LAK ΔSCF on r²SCAN geometries predicts that the metal atom (of those within 4 Å) whose 1s level changes most at an O vacancy (charge +2) in amorphous InGaZnO4 cooled from the melt at 270 K/ps (remark: not checked against measurements; a learned potential made the glass; most sites include a lasting rearrangement of the glass) has a 1-standard-deviation spread of the Ga 2p XPS chemical shift over the 8 sites at which that atom is gallium of 0.32 eV and a 1-standard-deviation spread of the Zn 2p XPS chemical shift over the 11 sites at which that atom is zinc of 0.36 eV.

r²SCAN ΔSCF gives the nearest metal to an H on metal at an O vacancy holding one H (charge -1; with two electrons trapped on metals) in amorphous indium-gallium oxide (1:1 In:Ga) (remark: not checked against measurements; a learned potential made the glass; some sites may ionize in a larger cell; most sites are probably less stable than at charge +1) a 1-standard-deviation spread of the Ga 2p XPS chemical shift over the 7 sites at which that atom is gallium of 0.16 eV.

LAK ΔSCF on r²SCAN geometries gives a metal with a share of the trapped electrons at interstitial H (charge -1; with two electrons trapped on metals) in a-In–Ga–Zn–O with cation ratio In:Ga:Zn = 4:2:3 (remark: not checked against measurements; a learned potential made the glass; some sites include a lasting rearrangement of the glass; most sites are probably less stable than at charge +1) a 1-standard-deviation spread of the Ga 2p XPS chemical shift over the 4 sites at which that atom is gallium of 0.23 eV.

LAK ΔSCF on r²SCAN geometries gives the metal atom (of those within 4 Å) whose 1s level changes most at interstitial H (charge +1) in a-In–Ga–Zn–O with cation ratio In:Ga:Zn = 2:1:1 (remark: not checked against measurements; a learned potential made the glass) a 1-standard-deviation spread of the Ga 2p XPS chemical shift over the 4 sites at which that atom is gallium of 0.18 eV.

HSE06 ΔSCF on r²SCAN geometries predicts that the metal atom (of those within 4 Å) whose 1s level changes most at interstitial H (charge +1) in amorphous Ga-Zn oxide (Ga:Zn = 5:1) (remark: not checked against measurements; a learned potential made the glass; some sites include a lasting rearrangement of the glass) has a 1-standard-deviation spread of the Ga 2p XPS chemical shift over the 4 sites at which that atom is gallium of 0.28 eV and a 1-standard-deviation spread of the Zn 2p XPS chemical shift over the 4 sites at which that atom is zinc of 0.75 eV.

HSE06 ΔSCF on r²SCAN geometries gives a metal with a share of the trapped electrons at an O vacancy holding one H (charge -1; with two electrons trapped on metals) in amorphous gallium-zinc oxide (2:1 Ga:Zn) (remark: not checked against measurements; a learned potential made the glass; some sites include a lasting rearrangement of the glass; most sites are probably less stable than at charge +1) a 1-standard-deviation spread of the Ga 2p XPS chemical shift over the 11 sites at which that atom is gallium of 0.19 eV.

r²SCAN ΔSCF predicts that the nearest metal to an H on metal at an O vacancy holding one H (charge +1) in amorphous indium-gallium oxide (3:1 In:Ga) (remark: not checked against measurements; a learned potential made the glass) has a 1-standard-deviation spread of the Ga 2p XPS chemical shift over the 7 sites at which that atom is gallium of 0.20 eV.

HSE06 ΔSCF on r²SCAN geometries gives the metal atom (of those within 4 Å) whose 1s level changes most at an O vacancy (charge +2) in a-In–Ga–Zn–O with cation ratio In:Ga:Zn = 1:1:2 (remark: not checked against measurements; a learned potential made the glass; some sites aren't minima in HSE06; most sites include a lasting rearrangement of the glass) a 1-standard-deviation spread of the Ga 2p XPS chemical shift over the 4 sites at which that atom is gallium of 0.39 eV.